{"compound": "GeO2 layer on the (111) surface of germanium", "system": "mean line of the regular Ge atoms inside the Ge in a stack", "method": "r²SCAN ΔSCF on HSE06 geometries", "remark": "one small model of the interface", "difference of the Ge 2p binding energy from that of gaseous GeH4 (the solid's counted from the valence band maximum of Ge, and the gas's from the vacuum level) [eV]": -7.43}